Formula; Symmetry; Case; Functional; Remark; Result
HfZr₅N₈; I4̄, no. 82; -; PBEsol; doubtful; hole mass (harmonic mean over directions) 1.272 m_e
Pt₂Pd₂Se₄Te₃S; -; 2D sheet; PBE; -; "hole mass (harmonic mean over directions) 1.485 m_e; energy of mixing from PtPdSe2S2 and PtPdSe2Te2 as such sheets 5.481 meV/atom"
PZT 50/50; Amm2, no. 38; -; PBEsol; -; hole mass (harmonic mean over directions) 0.538 m_e
Ti₃F₆Br₄Cl₂; C2/m, no. 12; -; r²SCAN+D3(BJ)-ATM; -; hole mass (harmonic mean over directions) 1.518 m_e